DFT results

LAK predicts that trigonal SrTiP2O8 in P-3m1 has an average electron effective mass of 1.29 mₑ. PBEsol gives rhombohedral BaBi2ZrO6 in R3 an average electron effective mass of 0.84 mₑ. PBEsol gives triclinic LiCd2GaSe3S in P1 an average electron effective mass of 0.15 mₑ. r2SCAN+rVV10 gives tetragonal Ta4Os2NiPdSn4 in I-4 an average electron effective mass of 0.67 mₑ. LMBJ predicts that triclinic SnAu2F8 in P-1 (remark: doubtful) has an average electron effective mass of 4.75 mₑ. PBEsol predicts that cubic double perovskite Ba2YNbO6 ((001) in-plane biaxial strain of +0.8%) (remark: doubtful) has an average electron effective mass of 0.66 mₑ. LDA predicts that a sheet of ScSb3Se4Te2 (+3% uniaxial strain in its plane, at right angles to a shortest lattice vector) has an average electron effective mass of 0.19 mₑ. rev-vdW-DF2 gives rhombohedral Cd3S2Se in R3m an average electron effective mass of 0.08 mₑ.